Calculated properties

## LiAl3 [I4/mmm], (114) surface
DFT-r2SCAN results
work function Φ: 3.93 eV

## NaMgN [R3m], (11-20) surface
r2SCAN+rVV10 results
work function Φ: 3.33 eV

## Zr5Pb2Te [Cmcm], (130)-oriented surface
r2SCAN+rVV10 results
work function Φ: 4.29 eV

## Ta2W3Si10 [C2/m], (15-1)-oriented surface
DFT-r2SCAN results
work function Φ: 5.00 eV

## TcTeSe [F-43m], (100)-oriented surface
r2SCAN+rVV10 results
work function Φ: 4.78 eV

## LiSc3C [Pm-3m], (210)-oriented surface
DFT-r2SCAN results
work function Φ: 3.09 eV

## Sc3ZnC [Pm-3m], (310)-oriented surface
DFT-r2SCAN results
work function Φ: 3.18 eV

## Sc5As3Te2 [R-3m], (01-12)-oriented surface
DFT-r2SCAN results
work function Φ: 3.81 eV

## MoRe4N3 [P-6m2], (0001) surface
DFT-r2SCAN results
work function Φ: 5.76 eV

## Ba6SrBi3F8 [P4/mmm], (105)-oriented surface
r2SCAN+rVV10 results
work function Φ: 2.88 eV

## Zr2Al5Si [P-4m2], (112) surface
DFT-r2SCAN results
work function Φ: 3.99 eV

## Co3Be3SiB2 [P-62m], (10-11) surface, no spin
DFT-PBEsol results
work function Φ: 4.88 eV

## WRuB4 [Pmma], (013)-oriented surface
DFT-r2SCAN results
work function Φ: 4.69 eV

## Mg2Ga4Al [I4/mmm], (101)-oriented surface
DFT-r2SCAN results
work function Φ: 4.29 eV

## LiTiO2 [I41/amd], (100)-oriented surface
DFT-r2SCAN results
work function Φ: 2.00 eV

## Sm3Bi7 [Immm], (010)-oriented surface
r2SCAN+rVV10 results
work function Φ: 4.56 eV

## BaNi2P4 [Immm], (121) surface, no spin
DFT-r2SCAN results
work function Φ: 3.87 eV

## ZrBeSi [P63/mmc], (11-24)-oriented surface
DFT-r2SCAN results
work function Φ: 4.19 eV

## Zr5IrSb3 [P63/mcm], (21-30)-oriented surface
DFT-r2SCAN results
work function Φ: 3.81 eV

## Mg2Ga [Pnma], (013)-oriented surface
DFT-r2SCAN results
work function Φ: 3.90 eV

## Y2Cu3Zn8Ga6 [R-3m], (10-11)-oriented surface
DFT-PBEsol results
work function Φ: 4.21 eV

## CaNiC [P42/mmc], (102)-oriented surface
DFT-r2SCAN results
work function Φ: 3.32 eV

## SrHfSe3 (strontium hafnium selenide) [P63/mmc], (10-10)-oriented surface
r2SCAN+rVV10 results
work function Φ: 4.61 eV

## ReB3 [P63/mmc], (10-11) surface
DFT-r2SCAN results
work function Φ: 5.35 eV